Simulation summary

ordered GeSe0.5S0.5 in #26 was studied in r²SCAN+rVV10, where its germanium phonon band centre equals 133 cm⁻¹, its selenium phonon band centre equals 139 cm⁻¹ and its sulfur phonon band centre equals 224 cm⁻¹.
Ca2ZrWO6 in #14 was studied in r²SCAN+U, where its calcium phonon band centre equals 204 cm⁻¹, its zirconium phonon band centre equals 235 cm⁻¹, its tungsten phonon band centre equals 178 cm⁻¹ and its oxygen phonon band centre equals 407 cm⁻¹.
Within r²SCAN+rVV10, MnTe2S6 in #12 is found to have a manganese phonon band centre of 222 cm⁻¹, a tellurium phonon band centre of 110 cm⁻¹ and a sulfur phonon band centre of 216 cm⁻¹.
Within r²SCAN+U, Ba3Ta2VO9 in P-3m1 is found to have a barium phonon band centre of 110 cm⁻¹, a tantalum phonon band centre of 184 cm⁻¹, a vanadium phonon band centre of 266 cm⁻¹ and an oxygen phonon band centre of 410 cm⁻¹.
Within r2SCAN meta-GGA, AgCu2PS4 in #31 is found to have a silver phonon band centre of 71 cm⁻¹, a copper phonon band centre of 114 cm⁻¹, a phosphorus phonon band centre of 373 cm⁻¹ and a sulfur phonon band centre of 268 cm⁻¹.
NiAlCrO4 in #91 was studied in r²SCAN+U, where its nickel phonon band centre equals 240 cm⁻¹, its aluminum phonon band centre equals 451 cm⁻¹, its chromium phonon band centre equals 327 cm⁻¹ and its oxygen phonon band centre equals 497 cm⁻¹.
Within r²SCAN+U, LiFeAs2O7 in C2 is found to have a lithium phonon band centre of 277 cm⁻¹, an iron phonon band centre of 253 cm⁻¹, an arsenic phonon band centre of 327 cm⁻¹ and an oxygen phonon band centre of 464 cm⁻¹.
Ba4B2ON4 in #64 was studied in r2SCAN meta-GGA, where its barium phonon band centre equals 94 cm⁻¹, its boron phonon band centre equals 782 cm⁻¹, its oxygen phonon band centre equals 283 cm⁻¹ and its nitrogen phonon band centre equals 433 cm⁻¹.
ZnV3O8 in #45 was studied in r²SCAN+U, where its zinc phonon band centre equals 166 cm⁻¹, its vanadium phonon band centre equals 376 cm⁻¹ and its oxygen phonon band centre equals 443 cm⁻¹.
MnRh2S4 in #227 was studied in r2SCAN meta-GGA, where its manganese phonon band centre equals 172 cm⁻¹, its rhodium phonon band centre equals 197 cm⁻¹ and its sulfur phonon band centre equals 293 cm⁻¹.
Within r²SCAN+U, SrMo3O6(PO4)2 in #11 is found to have a strontium phonon band centre of 120 cm⁻¹, a molybdenum phonon band centre of 274 cm⁻¹, a phosphorus phonon band centre of 650 cm⁻¹ and an oxygen phonon band centre of 481 cm⁻¹.
Within r2SCAN meta-GGA, ordered Hf0.875Zr0.125O2 in #2 is found to have a hafnium phonon band centre of 169 cm⁻¹, a zirconium phonon band centre of 241 cm⁻¹ and an oxygen phonon band centre of 465 cm⁻¹.